Calculated properties

[a mean-field microkinetic model on optB88-vdW//rev-vdW-DF2 (worse than guessing on published processes)] W((CH3)3CN)2(N(CH3)2)2 + O2 + CH3OH thermal ALD process for W on W(110), doses: 10 Pa for 2 s then 100 Pa for 10 s then 100 Pa for 10 s, with 5 s purges (remark: this model missed its lab check; the model has no sink for the precursor's carbon, so any that stays limits growth; saturation is unsure, as dense layers rebuild the surface; no growth of W; that may be false, as this functional puts deposition too far uphill): net W growth per cycle (300 °C) = 0.00 atoms/nm², net W growth per cycle (400 °C) = 0.0074 atoms/nm²